DFT results

crystal  symmetry  theory  result
Zr₂CN₄  P3̄m1  r2SCAN  density 4.724 g/cm³; mean distance to the nearest neighbour 1.730 Å; lattice constant a 3.552 Å; lattice constant c 8.057 Å; mean distance from the Zr site to its 4 nearest neighbours 2.125 Å
Pt₂YSr  Amm2  r2SCAN  density 9.775 g/cm³; mean distance to the nearest neighbour 2.914 Å; lattice constant a 4.397 Å; lattice constant b 3.960 Å; lattice constant c 11.06 Å; mean distance from the Sr site to its 7 nearest neighbours 3.091 Å